1. AgAuSb (space group P4/nmm): PW91 electronic DOS in a window of about ±0.2 eV centered on the Fermi energy 0.327 states/eV per atom
2. Ga2Co3Fe3C (space group P4mm), at 1.5 GPa: DFT (PBE) electronic DOS in a window of about ±0.2 eV centered on the Fermi energy 0.664 states/eV per atom, spin polarisation in the vicinity of the Fermi level -64.13 %, largest local magnetic moment (spin contribution) 2.293 μ_B
3. lonsdaleite-type tin: LAK electronic DOS in a window of about ±0.2 eV centered on the Fermi energy 0.023 states/eV per atom
4. YHfRu2 (space group P4/mmm), -3.6% biaxial strain in the (001) plane, other dimensions held: DFT (PBEsol) electronic DOS in a window of about ±0.2 eV centered on the Fermi energy 0.380 states/eV per atom, Fermi velocity averaged over the Fermi surface 7.265 10⁵ m/s
5. LiAgH2O2 (space group Pm), at 12 GPa: DFT (PBEsol) (remark: doubtful) electronic DOS in a window of about ±0.2 eV centered on the Fermi energy 0.031 states/eV per atom
6. delta-Ni2Al3: DFT (PBEsol) electronic DOS in a window of about ±0.2 eV centered on the Fermi energy 0.268 states/eV per atom
7. FeMnNb2 (space group P4/mmm): DFT (PBE) electronic DOS in a window of about ±0.2 eV centered on the Fermi energy 0.788 states/eV per atom, spin polarisation in the vicinity of the Fermi level 50.25 %, largest local magnetic moment (spin contribution) 1.221 μ_B
8. PdPt (space group R-3m): DFT (PBE) electronic DOS in a window of about ±0.2 eV centered on the Fermi energy 1.982 states/eV per atom, Fermi velocity averaged over the Fermi surface 3.169 10⁵ m/s, isotropically averaged Drude plasma energy 7.255 eV, Drude ħω_p (ab-plane component) 7.439 eV, c-axis unscreened plasma energy 6.871 eV, direction-averaged resistivity scaling figure of merit (ρ0λ) 4.334 10⁻¹⁶ Ω m²